Computed values

PBEsol on HSE06 geometries predicts that W on Ga's site with added H (charge +4; 2.5 Å into the amorphous InGa3Zn2O8 from the interface; nearest its centre are O at 1.2 Å, H at 1.4 Å and W at 1.4 Å) in a stack of a-Al<sub>2</sub>O<sub>3</sub>-coated a-InGa<sub>3</sub>Zn<sub>2</sub>O<sub>8</sub> (remark: atoms' shifts narrowly missed their lab check; one small model of the interface; includes a wider rearrangement of the stack; an unsure alignment; a lower structure may be missing) has a defect-induced O 1s BE shift in the initial-state approximation (one atom, 1.2 Å from the defect center) of 1.79 eV, a defect-induced O 1s BE shift in the initial-state approximation (one atom, 1.8 Å from the defect center) of 1.16 eV, a defect-induced O 1s BE shift in the initial-state approximation (one atom, 2.2 Å from the defect center) of 2.36 eV, a defect-induced O 1s BE shift in the initial-state approximation (one atom, 2.4 Å from the defect center) of 1.20 eV, a defect-induced Ga 2p BE shift in the initial-state approximation (one atom, 2.7 Å from the defect center) of 0.40 eV and a defect-induced chemical shift of the oxygen 1s binding energy (initial state, one atom, lower-valued of 2 environments at 2.9 Å from the defect centre) of 0.57 eV.